Calculated properties

GaN, Ga$_{i}$, ground-state configuration in each charge state; HSE06 (remark: a charge isn't stable at this strain; not checked against measurements); change in formation energy at -2% biaxial strain in the (001) plane (charge +2, Fermi level at the valence band top): 654 meV